Within ωB97M-V/SMD//B3LYP-D4, aqueous-phase In–N bond scission by HF + H3O⁺ in the InN model cluster In(NH2)2(NH3)-NHIn(NH2)2(NH3) (reactants plus 3 explicit H2O, preformed etchant complex conc. 1 M, incoming group attaches to the metal first) (remark: this method missed its lab check; the change with temperature is unreliable; the metal has fewer neighbors than in many solids, so may react far more easily than its film; the metal may hold too few waters; ωB97M-V's barriers on metals are below measured ones; forms with a further bridge, which can be much lower, were left out) is found to have a Gibbs energy barrier at 80 °C (largest rise from the reactants or any minimum reached first) of 86.6 kJ/mol and a log10 of the Eyring rate per bond in s⁻¹ (80 °C, 1 mol/L of preassociated etchant) of 0.1.

Within ωB97M-V/SMD//B3LYP-D4, Zn–Se oxidation by Br2(aq) in ZnSe modeled as the Zn(OH)(H2O)2-SeH cluster (3 extra explicit H2O, [etchant] = 1 M, multistep oxidation pathway) (remark: this method missed its lab check; the change with temperature is unreliable; the metal has fewer neighbors than in many solids, so may react far more easily than its film; the metal may hold too few waters; ωB97M-V's barriers on metals are below measured ones) is found to have a Gibbs energy barrier at 80 °C (largest rise from the reactants or any minimum reached first) of 24.6 kJ/mol and a log10 of the Eyring rate per bond in s⁻¹ (80 °C, 1 mol/L of etchant) of 9.2.

the aqueous oxidation of the Si-H bond of SiH2(CH3)-H (a cluster model of hydrogen-rich SiC or SiCO) by H2O2 (single-step oxidation in 1 M etchant, 3 extra water molecules treated explicitly) was studied in ωB97M-V/SMD//B3LYP-D4 (remark: this method missed its lab check; the change with temperature is unreliable), where its Gibbs energy barrier at 80 °C (largest rise from the reactants or any minimum reached first) equals 152.6 kJ/mol and its log10 of the Eyring rate per bond in s⁻¹ (80 °C, 1 mol/L of etchant) equals -9.7.

HF attack on a MoO2(OH)-OMoO2OH cluster representing MoO3 with Mo–O bond rupture in aqueous medium (extra explicit waters: 6, etchant: 1 M, path: new group binds to the metal first) was studied in ωB97M-V/SMD//B3LYP-D4 (remark: this method missed its lab check; the change with temperature is unreliable; the metal has fewer neighbors than in many solids, so may react far more easily than its film; the metal may hold too few waters; ωB97M-V's barriers on metals are below measured ones; forms with a further bridge, which can be much lower, were left out), where its Gibbs energy barrier at 80 °C (largest rise from the reactants or any minimum reached first) equals 52.0 kJ/mol and its log10 of the Eyring rate per bond in s⁻¹ (80 °C, 1 mol/L of etchant) equals 5.2.

the aqueous-phase reaction of Si(OH)F2-OH with F⁻ that breaks the Si–O bond (3 extra explicit H2O, [etchant] = 1 M, associative pathway) was studied in ωB97M-V/SMD//B3LYP-D4 (remark: this method missed its lab check; the change with temperature is unreliable), where its Gibbs energy barrier at 80 °C (largest rise from the reactants or any minimum reached first) equals 82.5 kJ/mol and its log10 of the Eyring rate per bond in s⁻¹ (80 °C, 1 mol/L of etchant) equals 0.7.

Si–O bond cleavage in SiF3-OTi(OH)3 (titanium silicate cluster model) by HF2⁻ in aqueous solution (3 extra explicit H2O, [etchant] = 1 M, associative pathway) was studied in ωB97M-V/SMD//B3LYP-D4 (remark: this method missed its lab check; the change with temperature is unreliable; the metal has fewer neighbors than in many solids, so may react far more easily than its film; the metal may hold too few waters; forms with a further bridge, which can be much lower, were left out), where its Gibbs energy barrier at 80 °C (largest rise from the reactants or any minimum reached first) equals 63.7 kJ/mol and its log10 of the Eyring rate per bond in s⁻¹ (80 °C, 1 mol/L of etchant) equals 3.5.

Within ωB97M-V/SMD//B3LYP-D4, the aqueous oxidation of the Si-P bond of SiH2(OH)-PH2 (a cluster model of phosphorus-doped silicon) by peracetic acid with HF (3 further explicit waters, etchant at 1 mol/L, its parts already together, multistep oxidation) (remark: this method missed its lab check; the change with temperature is unreliable; a lower path may exist) is found to have a Gibbs energy barrier at 80 °C (largest rise from the reactants or any minimum reached first) of 99.6 kJ/mol and a log10 of the Eyring rate per bond in s⁻¹ (80 °C, 1 mol/L of preassociated etchant) of -1.9.

the aqueous cleavage of the Ge-O bond of GeF3-OSi(OH)3 (a cluster model of a silicate of Ge) by HF2⁻ (3 further explicit waters, etchant at 1 mol/L, associative path) was studied in ωB97M-V/SMD//B3LYP-D4 (remark: this method missed its lab check; the change with temperature is unreliable), where its Gibbs energy barrier at 80 °C (largest rise from the reactants or any minimum reached first) equals 36.4 kJ/mol and its log10 of the Eyring rate per bond in s⁻¹ (80 °C, 1 mol/L of etchant) equals 7.5.

Within ωB97M-V/SMD//B3LYP-D4, the aqueous etch step in which HF breaks the Si-O bond of the Ga-silicate cluster SiF3-OGa(OH)2(H2O) (3 extra explicit H2O, [etchant] = 1 M, associative pathway) (remark: this method missed its lab check; the change with temperature is unreliable; the metal has fewer neighbors than in many solids, so may react far more easily than its film; the metal may hold too few waters; forms with a further bridge, which can be much lower, were left out) is found to have a Gibbs energy barrier at 80 °C (largest rise from the reactants or any minimum reached first) of 35.3 kJ/mol and a log10 of the Eyring rate per bond in s⁻¹ (80 °C, 1 mol/L of etchant) of 7.6.

Within ωB97M-V/SMD//B3LYP-D4, the splitting of the silicon model compound Si(SiH3)(OH)2-SiH3 at the Si-Si bond by the HF2⁻ anion in water (4 extra explicit H2O, [etchant] = 1 M, associative pathway) (remark: this method missed its lab check; the change with temperature is unreliable) is found to have a Gibbs energy barrier at 80 °C (largest rise from the reactants or any minimum reached first) of 58.8 kJ/mol and a log10 of the Eyring rate per bond in s⁻¹ (80 °C, 1 mol/L of etchant) of 4.2.

aqueous-phase Si–Cl bond breaking by F⁻ attack on a Si(SiH3)3–Cl cluster representing silicon after halogen etching (6 extra explicit H2O, [etchant] = 1 M, associative pathway) was studied in ωB97M-V/SMD//B3LYP-D4 (remark: this method missed its lab check; the change with temperature is unreliable; rough, as its top isn't a saddle), where its Gibbs energy barrier at 80 °C (largest rise from the reactants or any minimum reached first) equals 32.1 kJ/mol and its log10 of the Eyring rate per bond in s⁻¹ (80 °C, 1 mol/L of etchant) equals 8.1.

Within ωB97M-V/SMD//B3LYP-D4, the aqueous cleavage of the Si-H bond of Si-H on the dimer of a nine-atom cage cut from Si(100) and capped with H (a cluster model of silicon) by NH2O⁻ (3 extra explicit H2O, [etchant] = 1 M, associative pathway) (remark: this method missed its lab check; the change with temperature is unreliable) is found to have a Gibbs energy barrier at 80 °C (largest rise from the reactants or any minimum reached first) of 84.1 kJ/mol and a log10 of the Eyring rate per bond in s⁻¹ (80 °C, 1 mol/L of etchant) of 0.4.

Within ωB97M-V/SMD//B3LYP-D4, the Si-N bond-breaking reaction in wet etching of silicon nitride by aqueous H3PO4 plus H3O⁺ (cluster model SiH(OH)2-NHSiH3) (microsolvated by 3 additional H2O, c(preassociated etchant) = 1 mol/L, associative path) (remark: this method missed its lab check; the change with temperature is unreliable; ωB97M-V's Si-N barriers are far below those from measured etch rates) is found to have a Gibbs energy barrier at 80 °C (largest rise from the reactants or any minimum reached first) of 31.3 kJ/mol, a log10 of the Eyring rate per bond in s⁻¹ (80 °C, 1 mol/L of preassociated etchant) of 8.2, a Gibbs energy barrier at 160 °C (largest rise from the reactants or any minimum reached first) of 46.9 kJ/mol and a log10 of the Eyring rate per bond in s⁻¹ (160 °C, 1 mol/L of preassociated etchant) of 7.3.

the aqueous cleavage of the Si-O bond of Si(OH)3-OB(OH)2 (a cluster model of borosilicate glass) by HF2⁻ with NH4⁺ (3 further explicit waters, etchant at 1 mol/L, its parts already together, associative path) was studied in ωB97M-V/SMD//B3LYP-D4 (remark: this method missed its lab check; the change with temperature is unreliable), where its Gibbs energy barrier at 80 °C (largest rise from the reactants or any minimum reached first) equals 49.9 kJ/mol and its log10 of the Eyring rate per bond in s⁻¹ (80 °C, 1 mol/L of preassociated etchant) equals 5.5.

Si–N bond cleavage by F⁻ in the silicon nitride cluster model Si(OH)3-NHSiH3 in aqueous solution (6 extra explicit H2O, [etchant] = 1 M, associative pathway) was studied in ωB97M-V/SMD//B3LYP-D4 (remark: this method missed its lab check; the change with temperature is unreliable; ωB97M-V's Si-N barriers are far below those from measured etch rates), where its Gibbs energy barrier at 80 °C (largest rise from the reactants or any minimum reached first) equals 59.8 kJ/mol and its log10 of the Eyring rate per bond in s⁻¹ (80 °C, 1 mol/L of etchant) equals 4.0.

the In(OH)2(H2O)-OGa(OH)2(H2O) cluster (model of an In-, Ga-, Zn- or Sn-based oxide such as IGZO or ITO) undergoing In-O bond cleavage by HCl in aqueous solution (reactants plus 3 explicit H2O, preformed etchant complex conc. 1 M, incoming group attaches to the metal first) was studied in ωB97M-V/SMD//B3LYP-D4 (remark: this method missed its lab check; the change with temperature is unreliable; the metal has fewer neighbors than in many solids, so may react far more easily than its film; the metal may hold too few waters; ωB97M-V's barriers on metals are below measured ones; forms with a further bridge, which can be much lower, were left out), where its Gibbs energy barrier at 80 °C (largest rise from the reactants or any minimum reached first) equals 37.9 kJ/mol and its log10 of the Eyring rate per bond in s⁻¹ (80 °C, 1 mol/L of preassociated etchant) equals 7.3.

acidic hydrolytic cleavage of the Ti-O bond joining TiF3 and OSi(OH)3 by H3O⁺ in aqueous solution, as a cluster model of titanium silicate (3 extra explicit H2O, [etchant] = 1 M, hydrolysis pathway) was studied in ωB97M-V/SMD//B3LYP-D4 (remark: this method missed its lab check; the change with temperature is unreliable; the metal has fewer neighbors than in many solids, so may react far more easily than its film; the metal may hold too few waters; ωB97M-V's barriers on metals are below measured ones; forms with a further bridge, which can be much lower, were left out), where its Gibbs energy barrier at 80 °C (largest rise from the reactants or any minimum reached first) equals 56.3 kJ/mol, its log10 of the Eyring rate per bond in s⁻¹ (80 °C, 1 mol/L of etchant) equals 4.5, its Gibbs energy barrier at 160 °C (largest rise from the reactants or any minimum reached first) equals 71.7 kJ/mol and its log10 of the Eyring rate per bond in s⁻¹ (160 °C, 1 mol/L of etchant) equals 4.3.

the aqueous cleavage of the Mo-O bond of MoO2(OH)-OMoO2OH (a cluster model of MoO3) by water (6 further explicit waters, in pure water, hydrolysis) was studied in ωB97M-V/SMD//B3LYP-D4 (remark: this method missed its lab check; the change with temperature is unreliable; the metal has fewer neighbors than in many solids, so may react far more easily than its film; the metal may hold too few waters; ωB97M-V's barriers on metals are below measured ones; forms with a further bridge, which can be much lower, were left out), where its Gibbs energy barrier at 80 °C (largest rise from the reactants or any minimum reached first) equals 49.9 kJ/mol, its log10 of the Eyring rate per bond in s⁻¹ (80 °C, in pure water) equals 5.5, its Gibbs energy barrier at 160 °C (largest rise from the reactants or any minimum reached first) equals 51.8 kJ/mol and its log10 of the Eyring rate per bond in s⁻¹ (160 °C, in pure water) equals 6.7.

breaking of the Si-B bond in SiF3-BH3⁻ by OH⁻ in aqueous solution, with the anion as a cluster model of boron-doped silicon (3 extra explicit H2O, [etchant] = 1 M, associative pathway) was studied in ωB97M-V/SMD//B3LYP-D4 (remark: this method missed its lab check; the change with temperature is unreliable; continuum solvation is poor at so high a charge), where its Gibbs energy barrier at 80 °C (largest rise from the reactants or any minimum reached first) equals 126.8 kJ/mol and its log10 of the Eyring rate per bond in s⁻¹ (80 °C, 1 mol/L of etchant) equals -5.9.

Within ωB97M-V/SMD//B3LYP-D4, Si(SiH3)3-Cl + HF2⁻ (Si-Cl cleavage in water, cluster model of halogen-etched Si) (1 further explicit water, etchant at 1 mol/L, associative path) (remark: this method missed its lab check; the change with temperature is unreliable; with so few waters the barrier may be far off) is found to have a Gibbs energy barrier at 80 °C (largest rise from the reactants or any minimum reached first) of 24.2 kJ/mol and a log10 of the Eyring rate per bond in s⁻¹ (80 °C, 1 mol/L of etchant) of 9.3.

Within ωB97M-V/SMD//B3LYP-D4, the aqueous cleavage of the Ga-O bond of Ga(OH)2(H2O)-OSn(OH)3 (a cluster model of an oxide of In, Ga, Zn or Sn, such as IGZO or ITO) by HF2⁻ (extra explicit waters: 3, etchant: 1 M, path: new group binds to the metal first) (remark: this method missed its lab check; the change with temperature is unreliable; the metal has fewer neighbors than in many solids, so may react far more easily than its film; the metal may hold too few waters; ωB97M-V's barriers on metals are below measured ones; forms with a further bridge, which can be much lower, were left out) is found to have a Gibbs energy barrier at 80 °C (largest rise from the reactants or any minimum reached first) of 36.6 kJ/mol and a log10 of the Eyring rate per bond in s⁻¹ (80 °C, 1 mol/L of etchant) of 7.4.

Within ωB97M-V/SMD//B3LYP-D4, Zr-O cleavage by aqueous acetic acid in a Zr(OH)3-OZr(OH)3 cluster representing ZrO2 (extra explicit waters: 3, etchant: 1 M, path: new group binds to the metal first) (remark: this method missed its lab check; the change with temperature is unreliable; the metal has fewer neighbors than in many solids, so may react far more easily than its film; the metal may hold too few waters; ωB97M-V's barriers on metals are below measured ones; forms with a further bridge, which can be much lower, were left out) is found to have a Gibbs energy barrier at 80 °C (largest rise from the reactants or any minimum reached first) of 51.6 kJ/mol and a log10 of the Eyring rate per bond in s⁻¹ (80 °C, 1 mol/L of etchant) of 5.2.

the aqueous YF2(H2O)-OY(OH)2(H2O) + HF2⁻ reaction (Y–O cleavage, Y2O3 cluster model) (extra explicit waters: 3, etchant: 1 M, path: new group binds to the metal first) was studied in ωB97M-V/SMD//B3LYP-D4 (remark: this method missed its lab check; the change with temperature is unreliable; another path, with a much lower barrier, may be taken instead; the metal has fewer neighbors than in many solids, so may react far more easily than its film; the metal may hold too few waters; ωB97M-V's barriers on metals are below measured ones; forms with a further bridge, which can be much lower, were left out), where its Gibbs energy barrier at 80 °C (largest rise from the reactants or any minimum reached first) equals 26.4 kJ/mol and its log10 of the Eyring rate per bond in s⁻¹ (80 °C, 1 mol/L of etchant) equals 9.0.

Within ωB97M-V/SMD//B3LYP-D4, H2O2-mediated Ga-N cleavage of cluster GaF2(H2O)-NHGa(OH)2(H2O) (modelling GaN) in aqueous solution, O-O bond kept (extra explicit waters: 3, etchant: 1 M, path: new group binds to the metal first) (remark: this method missed its lab check; the change with temperature is unreliable; the metal has fewer neighbors than in many solids, so may react far more easily than its film; the metal may hold too few waters; ωB97M-V's barriers on metals are below measured ones; forms with a further bridge, which can be much lower, were left out) is found to have a Gibbs energy barrier at 80 °C (largest rise from the reactants or any minimum reached first) of 75.6 kJ/mol and a log10 of the Eyring rate per bond in s⁻¹ (80 °C, 1 mol/L of etchant) of 1.7.